With r2SCAN, we obtain for a-SiO2/(Ba,Cs)O_x/a-HfO2 (Ba:Cs = 50:50 in the interlayer) (remark: a learned potential made the glass) a ΔV_th of -1.86 V, a thickness added by the inserted layer of 3.54 Å and an excess energy per cation over the crystalline oxide of -1.50 eV.

Calculations on TaOs4Al3 (Im-3m) with r2SCAN yield a ρ of 14.99 g/cm3, an energy above the convex hull of competing phases of 49 meV atom⁻¹, an E_coh of 6.92 eV per atom and a DOS at the Fermi level of 0.60 per eV per atom.